Formula  Space group  System  Functional  Remark  Isotropic ¹¹B hyperfine coupling a [MHz]  Axial ¹¹B hyperfine coupling b (A∥ = a + 2b) [MHz]
BN  F-43m  O on N's site next to a vacancy of N, charge +1, spin 1/2, about Cs symmetry, nucleus: B with 2 N at 1.56 Å and 1 B at 1.93 Å, with the most spin  DFT-HSE06  this charge is never the stable one; in a test radical the isotropic part was over 25% off the all-electron value  23.3  29.1